Q: What does DFT (r2SCAN) give for HfTiNi6 (P-6m2)?
A: The density is 9.999 g/cm³, the mean distance to the nearest neighbour is 2.486 Å, the lattice constant a is 5.148 Å, the lattice constant c is 4.187 Å and the mean distance from the Ti site to its 12 nearest neighbours is 2.585 Å.

In the lab, ZnCu2SiS4 (orthorhombic wurtz-stannite, Pmn21) shows a density of 3.97 g/cm³ (calculated from X-ray cell).
Q: What does DFT (r2SCAN) give for kesterite ZnCu$_{2}$SiS$_{4}$?
A: The density is 4.041 g/cm³, the mean distance to the nearest neighbour is 2.209 Å, the lattice constant a is 5.262 Å, the lattice constant c is 10.35 Å and the mean distance from the Si site to its 4 nearest neighbours is 2.151 Å.

Q: What does DFT (r2SCAN) give for Pb$_{2}$W$_{6}$GeP$_{3}$ (Cmm2)?
A: The density is 13.80 g/cm³, the mean distance to the nearest neighbour is 2.574 Å, the lattice constant a is 4.565 Å, the lattice constant b is 13.69 Å, the lattice constant c is 6.479 Å and the mean distance from Ge to its 14 nearest neighbours is 3.096 Å.

Q: What does DFT (r2SCAN) give for Pb$_{2}$HfGeO$_{8}$ (Imm2)?
A: The density is 8.854 g/cm³, the mean distance to the nearest neighbour is 1.991 Å, the lattice constant a is 6.772 Å, the lattice constant b is 6.786 Å, the lattice constant c is 6.477 Å and the mean distance from the Pb site to its 6 nearest neighbours is 2.161 Å.